Simulation summary

We ran r2SCAN+U on Sr2YMn2AlO7 (Ima2) and found that its electron DOS mass mde is 0.60 m_0, its effective conduction band density of states (300 K) is 1.2e+19 cm^-3, its spacing of the two lowest conduction bands in the spin channel of the CBM is 0.00 eV, its effective mass of holes is 4.3 m_0, its effective hole mass for density of states calculations is 11 m_0 and its effective valence band density of states (300 K) is 9.7e+20 cm^-3.
We ran DFT (r2SCAN) on InCsSiO4 (Imm2, #44) and found that its electron DOS mass mde is 0.49 m_0, its effective conduction band density of states (300 K) is 8.7e+18 cm^-3, its energy separation to the next conduction band is 2.25 eV, its effective mass of holes is 4.3 m_0, its effective hole mass for density of states calculations is 5.0 m_0 and its effective valence band density of states (300 K) is 2.8e+20 cm^-3.
We ran r2SCAN+rVV10 on SnNaN (P63mc, #186) and found that its electron DOS mass mde is 0.22 m_0, its effective conduction band density of states (300 K) is 2.7e+18 cm^-3, its energy separation to the next conduction band is 1.33 eV, its effective mass of holes is 1.1 m_0, its effective hole mass for density of states calculations is 6.9 m_0 and its effective valence band density of states (300 K) is 4.6e+20 cm^-3.
We ran r2SCAN+U on V4MnMgO12 (C2, #5) and found that its electron DOS mass mde is 9.8 m_0, its effective conduction band density of states (300 K) is 7.7e+20 cm^-3, its spacing of the two lowest conduction bands in the spin channel of the CBM is 0.00 eV, its exchange splitting between the conduction band minima of the two spin channels is 0.05 eV, its effective mass of holes is 4.8 m_0 and its effective hole mass for density of states calculations is 3.7 m_0.
When Pu2AgRbCl8 (P2/m, #10) is calculated with r2SCAN+rVV10, the electron DOS mass mde is 17 m_0, the effective conduction band density of states (300 K) is 1.7e+21 cm^-3, the spacing of the two lowest conduction bands in the spin channel of the CBM is 0.16 eV, the effective hole mass for density of states calculations is 32 m_0, the effective valence band density of states (300 K) is 4.6e+21 cm^-3 and the splitting between the top valence band and the next same-spin band is 0.08 eV.
We ran r2SCAN+U on ZnMn3P4O14 (P21/c, #14) and found that its electron DOS mass mde is 0.35 m_0, its effective conduction band density of states (300 K) is 5.2e+18 cm^-3, its spacing of the two lowest conduction bands in the spin channel of the CBM is 0.84 eV, its exchange splitting between the conduction band minima of the two spin channels is 0.09 eV, its effective mass of holes is 42 m_0 and its effective hole mass for density of states calculations is 17 m_0.
We ran DFT (r2SCAN) on SrAuSe2O6 (C2/c, #15) and found that its electron DOS mass mde is 12 m_0, its effective conduction band density of states (300 K) is 1e+21 cm^-3, its spacing of the two lowest conduction bands in the spin channel of the CBM is 0.00 eV, its effective mass of holes is 45 m_0, its effective hole mass for density of states calculations is 17 m_0 and its effective valence band density of states (300 K) is 1.8e+21 cm^-3.
We ran r2SCAN+rVV10 on Ca3SbP (R3c, #161) and found that its electron DOS mass mde is 4.1 m_0, its effective conduction band density of states (300 K) is 2.1e+20 cm^-3, its energy separation to the next conduction band is 0.00 eV, its effective mass of holes is 0.54 m_0, its effective hole mass for density of states calculations is 0.94 m_0 and its effective valence band density of states (300 K) is 2.3e+19 cm^-3.
When GaLaF (R-3m, #166) is calculated with DFT (r2SCAN), the electron DOS mass mde is 1.4 m_0, the effective conduction band density of states (300 K) is 4.3e+19 cm^-3, the energy separation to the next conduction band is 0.99 eV, the effective mass of holes is 2.5 m_0, the effective hole mass for density of states calculations is 7.5 m_0 and the effective valence band density of states (300 K) is 5.1e+20 cm^-3.
We ran r2SCAN+U on o-lutetium manganite and found that its electron DOS mass mde is 1.8 m_0, its effective conduction band density of states (300 K) is 6.1e+19 cm^-3, its spacing of the two lowest conduction bands in the spin channel of the CBM is 0.33 eV, its exchange splitting between the conduction band minima of the two spin channels is 1.94 eV, its effective mass of holes is 2.5 m_0 and its effective hole mass for density of states calculations is 2.7 m_0.
We ran r2SCAN+rVV10 on Sc2Se3 (R-3m) and found that its electron DOS mass mde is 2.0 m_0, its effective conduction band density of states (300 K) is 7.1e+19 cm^-3, its energy separation to the next conduction band is 0.80 eV, its effective mass of holes is 0.76 m_0, its effective hole mass for density of states calculations is 2.4 m_0 and its effective valence band density of states (300 K) is 9.6e+19 cm^-3.
We ran r2SCAN+rVV10 on AuRb5PoO2 (P4/mmm, #123) and found that its electron DOS mass mde is 1.5 m_0, its effective conduction band density of states (300 K) is 4.8e+19 cm^-3, its energy separation to the next conduction band is 2.04 eV, its effective mass of holes is 3.1 m_0, its effective hole mass for density of states calculations is 6.5 m_0 and its effective valence band density of states (300 K) is 4.1e+20 cm^-3.